Computed values

| formula | symmetry | theory | result |
|---|---|---|---|
| Nb$_2$Ga$_5$ | P4/mbm | r²SCAN | average atomic basin volume of niobium from Bader analysis 15.3 Å^3; average atomic basin volume of gallium from Bader analysis 17.7 Å^3 |
| MgGa$_2$TeO$_6$ | C2/c | r²SCAN | average atomic basin volume of magnesium from Bader analysis 4.8 Å^3; average atomic basin volume of gallium from Bader analysis 8.6 Å^3; average atomic basin volume of tellurium from Bader analysis 14.7 Å^3; average atomic basin volume of oxygen from Bader analysis 13.8 Å^3 |
| C$_2$H$_{12}$F$_6$N$_2$O$_6$P$_2$U$_2$ | P$\bar{1}$ | r²SCAN+rVV10 | incompressibility 40 GPa |
| ThPdAl | P$\bar{6}$2m | r²SCAN | interband imaginary permittivity ε″ at 3 eV 11; interband imaginary permittivity ε″ at 5 eV 8.7 |